Formula  Case  Method  Remark  Result
amorphous gallium zinc oxide with an atomic Ga:Zn ratio of 5:1  Ga atom (bonded to 4 O at 1.84 to 1.87 Å), non-defective cell, melt-quench realization 8  HSE06 on r2SCAN geometries  such values missed their lab check; a learned potential made the glass  ⁷¹Ga quadrupole coupling C_Q (eQV_zz/h) 16.8 MHz
amorphous gallium zinc oxide with an atomic Ga:Zn ratio of 2:1  Ga atom (bonded to 4 O at 1.81 to 1.94 Å) (the higher in coupling of 2 such), non-defective cell, melt-quench realization 7  r²SCAN  such values missed their lab check; a learned potential made the glass  ⁷¹Ga quadrupole coupling C_Q (eQV_zz/h) 21.2 MHz; asymmetry η_Q of the quadrupole coupling tensor 0.63